Computed values

Compound, Symmetry, Case, Method, Scalar surface stress ½ Tr f (positive if tensile) [N/m]
hexagonal SnTaS₂, #194, "(101̄1) face, terminated by half a layer of Sn over S", r²SCAN, 0.0
orthorhombic ZrAu₃, #59, "(001) face, terminated by 2 Au over ZrAu", r²SCAN, 2.9
Ni3Ga, Pm-3m, "(110) surface, ending in half a plane of NiGa over 2 Ni", r²SCAN, 1.7
YPtSn, P-62m, "(10-10) surface, ending in Y over Pt", r²SCAN, 1.3
monoclinic BaBiO₃, #12, "(201̄) face, terminated by half a layer of Bi over O", r²SCAN, 0.7
rhombohedral CaAu₃Al₇, #167, "(0001) face, terminated by half a layer of Ca over 3 Al", r²SCAN, 0.2
orthorhombic BaCu₂S₂, -, "(210) face, terminated by S over S and Ba", r²SCAN, 0.2
tetragonal Ca₅Si₃, #140, "(001) face, terminated by half a layer of Si over 2 Ca", r²SCAN, -0.9
hexagonal ErPtSn, #189, "(101̄0) face, terminated by Er over Pt", r²SCAN, 1.4
tetragonal Zr₅Al₃, #140, "(100) face, terminated by Zr over Al", r²SCAN, 0.9
MgInGaF6, P312, "(0001) surface, ending in half a plane of In over 3 F", r²SCAN, 0.1
trigonal Mg₂Pd₃Cu, #164, "(101̄0) face, terminated by half a layer of PdCu over MgPd", r²SCAN, 1.2
orthorhombic CaNiPt, #74, "(110) face, terminated by half a layer of NiPt over Ca", r²SCAN, 1.9
orthorhombic Ti₃AlO, #63, "(010) face, terminated by half a layer of O over Ti", r²SCAN, 0.3
SrCaCuGeSi2, Fmmm, "(111) surface, ending in GeSi over SrCa", r²SCAN, 0.9
Cd3ZnTe4, I-42m, "(001) surface, ending in half a plane of Cd over 2 Te", r2SCAN+rVV10, 0.2
AlPS4, P-42c, "(001) surface, ending in 2 S over AlP", r2SCAN+rVV10, 0.2
CaMg2Ag2Sn2, R-3m, "(0001) surface, ending in half a plane of Ca over Sn", r²SCAN, -0.2
FeCo5Al6, Cmmm, "(100) surface, ending in FeCo5Al6 over FeCo5Al6", r²SCAN, 0.9
tetragonal Sc₂Ni₂In, #127, "(201) face, terminated by Ni over Sc", r²SCAN, 1.1
Ca11Bi10, I4/mmm, "(110) surface, ending in half a plane of Bi over 2 Bi and Ca4Bi2", r2SCAN+rVV10, 0.9
Sr6Te3SeS2, C2/m, "(131) surface, ending in Sr6Te3SeS2 over Sr6Te3SeS2", r2SCAN+rVV10, 0.8
orthorhombic LaNi₂Al₅, #71, "(100) face, terminated by LaNi₂Al₅ over LaNi₂Al₅", r²SCAN, 1.9
calcium-intercalated graphite (CaC₆), -, "(0001) face, terminated by half a layer of Ca over 6 C", r²SCAN, 1.9